First-principles data

r2SCAN predicts that monoclinic Mo2Sc4C3S3 (C2/c) has a shortest Mo–C distance of 2.08 Å, a shortest Sc–C distance of 2.29 Å and a shortest Sc–S distance of 2.57 Å.

r2SCAN+rVV10 predicts that triclinic VHg2CsCl8 (P-1) has a shortest V–Cl distance of 2.33 Å, a shortest Hg–Cl distance of 2.44 Å and a shortest Cs–Cl distance of 3.42 Å.

r2SCAN gives monoclinic Pt8Fe2V (C2/m) a shortest Fe–Pt distance of 2.65 Å, a Pt–Pt nearest-neighbor distance of 2.69 Å and a shortest V–Pt distance of 2.72 Å.

r2SCAN+U gives Cu2Te2O5Br2 (P-4) a shortest Te–O distance of 1.88 Å, a shortest Cu–O distance of 1.94 Å and a shortest Cu–Br distance of 2.38 Å.

r2SCAN predicts that orthorhombic AuPd14Sb (Amm2) has a Pd–Pd nearest-neighbor distance of 2.76 Å, a shortest Pd–Au distance of 2.77 Å and a shortest Pd–Sb distance of 2.77 Å.

r2SCAN predicts that tetragonal PdRuHf2Sb2 (I-42d) has a shortest Hf–Ru distance of 2.71 Å, a shortest Ru–Sb distance of 2.71 Å and a shortest Pd–Sb distance of 2.75 Å.

r2SCAN predicts that cubic BaLiCl3 (Pm-3m) has a shortest Li–Cl distance of 2.43 Å and a shortest Ba–Cl distance of 3.44 Å.

r2SCAN gives tetragonal AgCuSc2 (P4/mmm) a shortest Sc–Ag distance of 2.89 Å and a shortest Sc–Cu distance of 2.89 Å.

r2SCAN gives monoclinic Hg2CuRb3F9 (C2/m) a shortest Cu–F distance of 1.88 Å, a shortest Hg–F distance of 2.25 Å and a shortest Rb–F distance of 2.89 Å.

r2SCAN+rVV10 gives AgI (P63mc) a shortest Ag–I distance of 2.86 Å.

r2SCAN gives triclinic HgAg2Cs8O (P-1) an Ag–Ag nearest-neighbor distance of 2.83 Å, a shortest Cs–O distance of 2.84 Å, a shortest Cs–Hg distance of 3.64 Å and a shortest Cs–Ag distance of 3.80 Å.

r2SCAN gives Ni6Pt12Cu (R-3) a shortest Ni–Pt distance of 2.62 Å and a shortest Pt–Cu distance of 2.72 Å.